DFT results

[HSE06] NbSi in Cmcm: electronic density of states near the Fermi level (within about 0.2 eV) = 0.426 states/eV per atom, average band velocity magnitude at EF = 6.404 10⁵ m/s
[HSE06] Zr2MoN in Immm: electronic density of states near the Fermi level (within about 0.2 eV) = 0.543 states/eV per atom, average band velocity magnitude at EF = 3.504 10⁵ m/s
[AM05] Ta2Ti3CN4 in P3m1: electronic density of states near the Fermi level (within about 0.2 eV) = 0.644 states/eV per atom, spin polarization near EF = 17.16 %, largest atomic spin magnetic moment = 0.213 μB
[r2SCAN] GaAu2BaGe in I-4m2: electronic density of states near the Fermi level (within about 0.2 eV) = 0.436 states/eV per atom